DFT results

InGaZnO4 (amorphous), O atom (bonded to 1 In, 1 Ga and 1 Zn; 2.93 Å from the defect) at an O vacancy (charge +2; the missing O was bonded to 2 In, 1 Ga and 1 Zn; nearest metals Zn at 2.5 Å, In at 2.5 Å, Ga at 2.7 Å, In at 2.8 Å and Zn at 3.1 Å); r2SCAN (remark: not checked against measurements; a learned potential made the glass; without the cell's charged background, about 0.2 eV higher per unit of positive charge; with the core hole its sign may differ); initial-state O 1s binding-energy shift (relative to its element's mean in the defect-free film) 0.15 eV; initial-state O 1s binding-energy shift (relative to the same atom without the defect) 0.30 eV